Simulation summary

RbAgO(101) (I4/mmm)/MoSe₂(0001) (P6₃/mmc) heterojunction, fit 2 / r2SCAN+rVV10 with HSE06 band edges / band offset VBM(RbAgO) − VBM(MoSe₂): 0.331 eV / band offset CBM(RbAgO) − CBM(MoSe₂): 1.81 eV